Computed values

| Formula | System | Method | Remark | Mean effective coordination number of Y | Mean bond length of Y [Å] | Mean Bader charge of Y [e] | Shortest distance from Y to Y [Å] | Shortest distance from Y to O vacancy [Å] | Mean change in the bond vectors far from the dopants [Å] |
|---|---|---|---|---|---|---|---|---|---|
| m-HfO2 (-111) slab in vacuum (P21/c, 6 cation layers) | 2×1, bare, 2 Y for Hf and 1 O vacancy per cell (87 Å²), dopants in the cation layer just beneath the outermost one | r2SCAN+rVV10 | not checked against measurements; includes a move of the O vacancy to the surface | 6.65 | 2.264 | 2.24 | 3.84 | 4.82 | 0.02 |
| m-ZrO2 (111) slab in vacuum (P21/c, 6 cation layers) | clean film with 2 Y on the Zr sublattice and 1 O vacancy per cell (A = 49 Å²), Y in the center layers | r2SCAN+rVV10 | not checked against measurements | 6.3 | 2.268 | 2.24 | 3.57 | 2.01 | 0.06 |